Simulation summary

HCl-treated Si(111) (starting termination of one H per top Si, uptake of 1.7 HCl per nm²), recoil ejection of SiH2 from the surface, SiH₂ recoiling as a unit along the outward normal, bound to the surface by 2 Si–Si bonds, its Si initially 0.93 Å below the uppermost atom, 1.15 nm² supercell at 0 K | r2SCAN molecular dynamics (remark: this method missed its lab check on differences between elements' cohesive energies; the threshold for a recoil of one of its atoms alone could be quite different) | threshold recoil energy: 6.35 eV | ratio of the threshold recoil energy to the frozen-atom removal energy: 1.27